First-principles data

Sm3CoSn (Pm-3m), on the lattice of La3CoSn
functional: PBEsol+DMFT
long-time d-shell moment in the paramagnet (maximum over sites): 0.035 Bohr magnetons
max. d-shell μ_inst: 1.368 Bohr magnetons
mass enhancement m*/m: 1.033

CaInLiS3 (C2/m)
functional: DFT (PBEsol)
static dielectric constant ε0: 21.5